Task: estimate the r²SCAN result for Ta2SeS2 [P21/m].
Answer: density 8.86 g cm⁻³, E_hull (compound itself excluded from the hull) 28 meV per atom, cohesive energy (E_coh) 5.94 eV atom⁻¹ and density of states at the Fermi energy 0.41 per eV per atom

Task: estimate the r2SCAN+rVV10 result for Ag₂HgSnSe₂S₂ [C2, monoclinic].
Answer: density 6.08 g cm⁻³, E_hull (compound itself excluded from the hull) 26 meV per atom and cohesive energy (E_coh) 3.04 eV atom⁻¹

Q: What does r²SCAN give for AuCu3-type YSn₃ [Pm-3m, cubic]?
A: The density is 7.14 g cm⁻³, the cohesive energy (E_coh) is 3.87 eV atom⁻¹ and the density of states at the Fermi energy is 0.602 per eV per atom.

Q: What does r²SCAN give for Hf₃Si₂ [P4/mbm, tetragonal] (no spin)?
A: The density is 10.96 g cm⁻³, the cohesive energy (E_coh) is 6.53 eV atom⁻¹ and the density of states at the Fermi energy is 0.636 per eV per atom.
In the lab, Hf3Si2 (U3Si2 type, P4/mbm) shows a density of 10.92 g/cm³.

Q: What does r2SCAN+rVV10 give for TeCl [C2/m, monoclinic]?
A: The density is 4.61 g cm⁻³, the E_hull (compound itself excluded from the hull) is 29 meV per atom and the cohesive energy (E_coh) is 2.40 eV atom⁻¹.

Q: What does r²SCAN give for Ti₁₀CrSb₅ [I422, tetragonal]?
A: The density is 6.51 g cm⁻³, the E_hull (compound itself excluded from the hull) is 18 meV per atom, the cohesive energy (E_coh) is 4.44 eV atom⁻¹ and the density of states at the Fermi energy is 0.78 per eV per atom.

Task: estimate the r²SCAN result for Ba₃MoO₆ [P2₁/c, monoclinic].
Answer: density 5.94 g cm⁻³, E_hull (compound itself excluded from the hull) 22 meV per atom and cohesive energy (E_coh) 5.65 eV atom⁻¹

Q: What does r²SCAN give for V₄C₃ [Cmmm, orthorhombic]?
A: The density is 5.77 g cm⁻³, the E_hull (compound itself excluded from the hull) is 64 meV per atom, the cohesive energy (E_coh) is 6.51 eV atom⁻¹ and the density of states at the Fermi energy is 0.61 per eV per atom.

Q: What does r2SCAN+rVV10 give for Cs₂Se₃ [Cmc2₁, orthorhombic]?
A: The density is 4.51 g cm⁻³, the E_hull (compound itself excluded from the hull) is -35 meV per atom and the cohesive energy (E_coh) is 2.95 eV atom⁻¹.

Q: What does PBE0 give for SmCrTeO₆ [P-31c, trigonal]?
A: The density is 6.20 g cm⁻³ and the E_hull (compound itself excluded from the hull) is -24 meV per atom.

Task: estimate the r²SCAN result for Dy2FeCo3 [R-3m].
Answer: density 9.97 g cm⁻³, E_hull (compound itself excluded from the hull) 43 meV per atom and density of states at the Fermi energy 0.54 per eV per atom

Q: What does r²SCAN give for Ag₂HgTeBr₂ [Cmc2₁, orthorhombic]?
A: The density is 6.36 g cm⁻³, the E_hull (compound itself excluded from the hull) is 16 meV per atom and the cohesive energy (E_coh) is 2.23 eV atom⁻¹.

Q: What does r2SCAN+rVV10 give for YAsO [P4/nmm, tetragonal]?
A: The density is 6.26 g cm⁻³, the E_hull (compound itself excluded from the hull) is 199 meV per atom, the cohesive energy (E_coh) is 5.80 eV atom⁻¹ and the density of states at the Fermi energy is 0.08 per eV per atom.

Task: estimate the r²SCAN result for Cs2PaF7 [C2/c].
Answer: density 5.67 g cm⁻³, E_hull (compound itself excluded from the hull) -25 meV per atom and cohesive energy (E_coh) 5.16 eV atom⁻¹

Q: What does r²SCAN give for GdPdZn₂ [Cmcm, orthorhombic]?
A: The density is 8.90 g cm⁻³, the E_hull (compound itself excluded from the hull) is 11 meV per atom, the cohesive energy (E_coh) is 3.36 eV atom⁻¹ and the density of states at the Fermi energy is 0.51 per eV per atom.

Q: What does vdW-DF-cx give for NdCBr [C2/m, monoclinic]?
A: The density is 5.55 g cm⁻³, the E_hull (compound itself excluded from the hull) is 0 meV per atom and the density of states at the Fermi energy is 0.30 per eV per atom.

Q: What does r²SCAN give for Ho5Ni2Bi [I4/mcm]?
A: The density is 9.88 g cm⁻³, the E_hull (compound itself excluded from the hull) is 17 meV per atom and the density of states at the Fermi energy is 0.79 per eV per atom.

Task: estimate the r2SCAN+rVV10 result for AgZnGaTe₃ [Cm, monoclinic].
Answer: density 5.86 g cm⁻³, E_hull (compound itself excluded from the hull) 16 meV per atom and cohesive energy (E_coh) 2.91 eV atom⁻¹

Q: What does rev-vdW-DF2 give for SiAs4Te7 [P-3m1]?
A: The density is 6.17 g cm⁻³.

Task: estimate the r2SCAN+rVV10 result for anilite Cu₇S₄.
Answer: density 5.78 g cm⁻³, E_hull (compound itself excluded from the hull) 10 meV per atom, cohesive energy (E_coh) 3.98 eV atom⁻¹ and density of states at the Fermi energy 0.38 per eV per atom
In the lab, Cu7S4 (Pnma) shows a density of 5.68 g/cm³ (anilite, calculated from X-ray cell).

Q: What does r2SCAN+U give for PdCrTiO₆ [P4₂nm, tetragonal]?
A: The density is 5.48 g cm⁻³ and the E_hull (compound itself excluded from the hull) is 36 meV per atom.

Task: estimate the r2SCAN+rVV10 result for wurtz-stannite Ag₂CdSiS₄.
Answer: density 4.60 g cm⁻³, E_hull (compound itself excluded from the hull) -7 meV per atom and cohesive energy (E_coh) 3.66 eV atom⁻¹

Task: estimate the r²SCAN result for Hf₂Ge [I4/mcm, tetragonal].
Answer: density 12.39 g cm⁻³, E_hull (compound itself excluded from the hull) -55 meV per atom, cohesive energy (E_coh) 6.25 eV atom⁻¹ and density of states at the Fermi energy 0.37 per eV per atom

Task: estimate the r2SCAN+D4 result for Hf₂Bi [I4/mmm, tetragonal].
Answer: density 13.40 g cm⁻³, E_hull (compound itself excluded from the hull) 77 meV per atom and density of states at the Fermi energy 0.82 per eV per atom

Task: estimate the r2SCAN+rVV10 result for Cs₂LiSb [Cmcm, orthorhombic].
Answer: density 3.85 g cm⁻³, E_hull (compound itself excluded from the hull) 7 meV per atom and cohesive energy (E_coh) 2.13 eV atom⁻¹

Task: estimate the r²SCAN result for Pr₃Co₃Ga [Cmcm, orthorhombic].
Answer: density 7.44 g cm⁻³, E_hull (compound itself excluded from the hull) 79 meV per atom and density of states at the Fermi energy 0.66 per eV per atom

Q: What does GGA-PBEsol give for Ni₂SbTe [P-6m2, hexagonal]?
A: The density is 8.81 g cm⁻³, the E_hull (compound itself excluded from the hull) is 13 meV per atom and the density of states at the Fermi energy is 0.61 per eV per atom.

Task: estimate the r²SCAN result for Mn3Ga2O8 [C2/m].
Answer: density 5.22 g cm⁻³, E_hull (compound itself excluded from the hull) 80 meV per atom and cohesive energy (E_coh) 4.92 eV atom⁻¹

Task: estimate the r2SCAN+rVV10 result for Sb₁₀Se₃ [R-3m, rhombohedral].
Answer: density 6.31 g cm⁻³, E_hull (compound itself excluded from the hull) 18 meV per atom, cohesive energy (E_coh) 2.87 eV atom⁻¹ and density of states at the Fermi energy 0.08 per eV per atom

Q: What does r²SCAN give for ZrIrAs [Pnma, orthorhombic]?
A: The density is 11.93 g cm⁻³, the E_hull (compound itself excluded from the hull) is 77 meV per atom, the cohesive energy (E_coh) is 6.21 eV atom⁻¹ and the density of states at the Fermi energy is 0.13 per eV per atom.

Q: What does r²SCAN give for Fe3Ga3Si2 [P-1]?
A: The density is 7.01 g cm⁻³, the E_hull (compound itself excluded from the hull) is 154 meV per atom, the cohesive energy (E_coh) is 4.02 eV atom⁻¹ and the density of states at the Fermi energy is 0.32 per eV per atom.

Q: What does r2SCAN+U give for colquiriite-type LiCaCrF₆?
A: The density is 3.23 g cm⁻³ and the E_hull (compound itself excluded from the hull) is -18 meV per atom.